DFT results

According to PBEsol on HSE06 geometries, Ga_Zr–Ta_Zr in monoclinic ZrO₂ (charge -1, spin 1/2, about C1 symmetry) has an integrated spin density summed over all Ga sites of 0.00 electrons, an integrated spin density summed over all O sites of 0.28 electrons, an integrated spin density summed over all Ta sites of 0.45 electrons and an integrated spin density summed over all Zr sites of 0.27 electrons.